When a (100)-oriented Hg5Mn2 surface in P4/mbm (9.7 Å thick film) is calculated with HSEsol (remark: doubtful: it includes the strain energy of another functional's geometry), the specific surface energy is 0.7 J/m^2.
We ran mBEEF on Cu substituting for Au (12-fold site) in MgAu5Al in P4/mmm (1 in 20) and found that its DOS near EF (about ±0.4 eV) is 0.286 states/eV per atom.
When C on the Ga site (site 2 of 2) in Ga4CaO7 in C2/c (1 out of 8) is calculated with HSE06 hybrid DFT, the cell parameter a is 13.96 Å, the b-axis lattice constant is 8.911 Å, the length of lattice vector c is 5.632 Å, the average distance from the dopant site to its 4 nearest neighbors is 1.700 Å and the atomic volume change ΔΩ/Ω0 is 0.852 %.
When In on the Pd site in Pd4Pt2B in Fddd (1 out of 16) is calculated with BEEF-vdW, the DOS near EF (about ±0.4 eV) is 0.735 states/eV per atom.
We ran DFT (PBEsol) on a neutral Ag-on-Al antisite defect (site 1 of 2) in Al3AgSc4 in Pmmm (32-atom cell, chemical potentials of the pure elements) and found that its defect formation enthalpy ΔHf is 0.4 eV.
We ran MACE-MPA-0 (machine-learned potential) on a (11-20)-oriented VNb2TaN4 surface in P3m1 (7.2 Å thick film) and found that its specific surface energy is 2.2 J/m^2.
We ran r2SCAN meta-GGA on a neutral Mg-on-Te antisite defect in Mg2TeO5 in C2/c (48 atoms/cell) and found that its net spin magnetisation per cell is 4 Bohr magnetons and its maximum atom-resolved spin moment is 0.805 Bohr magnetons.
When Ti8C3N2 in C2/m is calculated with DFT-LDA, the DOS near EF (about ±0.4 eV) is 0.484 states/eV per atom.
When Cu on the Si site in cubic perovskite SrSiO3 (1 out of 8) is calculated with DFT (PBEsol) (remark: doubtful: the moment doesn't fit the electron count, so bands are partly filled on this k-mesh), the net spin magnetisation per cell is 2.26 Bohr magnetons and the maximum atom-resolved spin moment is 0.946 Bohr magnetons.
We ran HSE06 hybrid DFT on Ag on the Ti site in InTi3N in R-3m (1 out of 21) and found that its substitutional energy is 1.6 eV.
We ran optB88-vdW on a (10-10)-oriented hexagonal NiFeGe surface (10.4 Å thick film) (remark: not the ground state) and found that its net magnetization is 0.8 μB/atom.
When a (11-20)-oriented SnAu2Sb2 surface in R-3m (8.2 Å thick film) is calculated with r2SCAN meta-GGA, the specific surface energy is 0.5 J/m^2.
We ran HSE06 hybrid DFT on V3NbO10 in Pm and found that its computed largest spacing between adjacent energy levels near the Fermi level is 3.328 eV and its computed energy gap between occupied and unoccupied states is 3.328 eV.
When rhombohedral Zn2GeO4 is calculated with HSE06 hybrid DFT (remark: doubtful: it includes the strain energy of another functional's geometry), the enthalpy of formation is -1.7 eV per atom.
We ran MS0 on a neutral Bi-on-I antisite defect in Bi2PrO4I in P4/mmm (32-atom cell, chemical potentials of the pure elements) (remark: doubtful: it includes the strain energy of another functional's geometry) and found that its defect formation enthalpy ΔHf is 2.9 eV.
When a two-dimensional crystal of Ga2InTeSe2 in Cm (1L) is calculated with PBE0@PBE (remark: doubtful), the conduction band minimum below the vacuum level is 3.3 eV.